DFT results

Compound & Symmetry & System & Functional & Remark & Result \\
\hline
MgLa2 & Cmcm, orthorhombic & under biaxial strain of +0.5% in the (001) plane & SevenNet-l3i5 (machine-learned potential) & - & energy difference ΔE with respect to the unstrained lattice 0.264 meV atom⁻¹; mean in-plane stress σ_∥ (positive = tensile) 0.255 GPa \\
Ga2AlTe3 & C2/m, monoclinic & +2.4% axial strain in the [010] direction & rVV10 & - & energy difference ΔE with respect to the unstrained lattice 2.865 meV atom⁻¹; uniaxial stress (tension positive) 1.186 GPa \\
HfS & I41md & -3% biaxial strain in the (001) plane, other dimensions held & r²SCAN & - & energy difference ΔE with respect to the unstrained lattice 41.29 meV atom⁻¹; mean in-plane stress σ_∥ (positive = tensile) -13.84 GPa \\
GeS & P3m1, trigonal & under biaxial strain of +2% in the (0001) plane & DFT-LDA & doubtful: it relaxed to a cell whose proportions differ from the given one's by over 8% & energy difference ΔE with respect to the unstrained lattice 5.176 meV atom⁻¹; mean in-plane stress σ_∥ (positive = tensile) 1.953 GPa \\
TaAs & I41md, tetragonal & shear strain of +1.5% between the [001] and [110] directions & HSE & - & energy difference ΔE with respect to the unstrained lattice 0.921 meV atom⁻¹; shear stress σ_s 1.222 GPa \\
In3Al2N2P3 & R3m & +1.2% uniaxial strain along [1-100] & r²SCAN & - & energy difference ΔE with respect to the unstrained lattice 0.892 meV atom⁻¹; uniaxial stress (tension positive) 1.373 GPa \\
CoGe2 & Cmce & +1.8% shear strain between [001] and [100] & CHGNet 0.3.0 (machine-learned potential) & - & energy difference ΔE with respect to the unstrained lattice -0.020 meV atom⁻¹; shear stress σ_s -0.102 GPa \\
MgAgCl3 & R-3, rhombohedral & under biaxial strain of +3% in the (0001) plane & GGA-PBEsol & - & energy difference ΔE with respect to the unstrained lattice -0.523 meV atom⁻¹; mean in-plane stress σ_∥ (positive = tensile) 1.671 GPa \\
CdIn2S4 & I-42m, tetragonal & shear strain of +3% between the [001] and [100] directions & GGA-PBEsol & - & energy difference ΔE with respect to the unstrained lattice 1.470 meV atom⁻¹; shear stress σ_s 0.629 GPa \\
Ag2HgSnS4 & I-42m, tetragonal & +1% axial strain in the [001] direction & optB88-vdW & - & energy difference ΔE with respect to the unstrained lattice 0.184 meV atom⁻¹; uniaxial stress (tension positive) 0.231 GPa \\
InGaAl4P6 & P3m1, trigonal & under biaxial strain of -1% in the (0001) plane & r²SCAN & - & energy difference ΔE with respect to the unstrained lattice 2.573 meV atom⁻¹; mean in-plane stress σ_∥ (positive = tensile) -1.960 GPa \\
GaAl2N3 & I-4m2, tetragonal & +1.6% axial strain in the [100] direction & r²SCAN & - & energy difference ΔE with respect to the unstrained lattice 2.635 meV atom⁻¹; uniaxial stress (tension positive) 5.007 GPa \\
GeSi7 & P3m1 & -1.5% biaxial strain in the (10-10) plane, other dimensions held & DFT-LDA & - & energy difference ΔE with respect to the unstrained lattice 6.951 meV atom⁻¹; mean in-plane stress σ_∥ (positive = tensile) -3.738 GPa \\
AlN & F-43m, cubic & under biaxial strain of +3% in the (001) plane, other dimensions fixed & MEAM (force field) & - & energy difference ΔE with respect to the unstrained lattice 26.81 meV atom⁻¹; mean in-plane stress σ_∥ (positive = tensile) 12.78 GPa \\
delafossite LaCuO2 & R-3m & +2.4% biaxial strain in the (0001) plane, other dimensions held & PBEsol+U & - & energy difference ΔE with respect to the unstrained lattice 13.56 meV atom⁻¹; mean in-plane stress σ_∥ (positive = tensile) 5.113 GPa \\
Ca3MgCu2 & P4/mmm & +1% biaxial strain in the (100) plane, other dimensions held & PET-OMat-S (machine-learned potential) & - & energy difference ΔE with respect to the unstrained lattice 1.064 meV atom⁻¹; mean in-plane stress σ_∥ (positive = tensile) 0.656 GPa \\
ordered Ba0.5Sr1.5Zn & P4mm, tetragonal & +1% axial strain in the [001] direction & SevenNet-0 (machine-learned potential) & - & energy difference ΔE with respect to the unstrained lattice 0.305 meV atom⁻¹; uniaxial stress (tension positive) 0.233 GPa \\
ordered MgS0.25Se0.75 & Pm-3m, cubic & -1.5% [001] uniaxial strain, lateral dimensions fixed & PET-OMat-S (machine-learned potential) & - & energy difference ΔE with respect to the unstrained lattice 1.758 meV atom⁻¹; uniaxial stress (tension positive) -1.923 GPa \\
Zn2SiO4 phase III & - & under biaxial strain of -0.5% in the (010) plane & PET-OMat-S (machine-learned potential) & - & energy difference ΔE with respect to the unstrained lattice 0.289 meV atom⁻¹; mean in-plane stress σ_∥ (positive = tensile) -0.689 GPa \\
hexagonal close-packed Ti & - & -1% axial strain in the [0001] direction & spline MEAM (force field) & - & energy difference ΔE with respect to the unstrained lattice 0.797 meV atom⁻¹; uniaxial stress (tension positive) -1.378 GPa \\
BaYSe2F & P4/mmm, tetragonal & under biaxial strain of -1% in the (001) plane & GGA-PBEsol & - & energy difference ΔE with respect to the unstrained lattice 2.611 meV atom⁻¹; mean in-plane stress σ_∥ (positive = tensile) -1.623 GPa \\
ordered Ga0.25Al0.75N & C2/m, monoclinic & under biaxial strain of -3% in the (001) plane, other dimensions fixed & PET-OMat-S (machine-learned potential) & - & energy difference ΔE with respect to the unstrained lattice 32.68 meV atom⁻¹; mean in-plane stress σ_∥ (positive = tensile) -20.78 GPa \\
MgAg2GeSe4 & I-4 & +1.6% uniaxial strain along [100], other dimensions held & DFT-LDA & - & energy difference ΔE with respect to the unstrained lattice 1.448 meV atom⁻¹; uniaxial stress (tension positive) 1.163 GPa \\
ordered Cs0.5Rb1.5KAs & P3m1, trigonal & -1% axial strain in the [0001] direction & r²SCAN & - & energy difference ΔE with respect to the unstrained lattice 0.310 meV atom⁻¹; uniaxial stress (tension positive) -0.244 GPa \\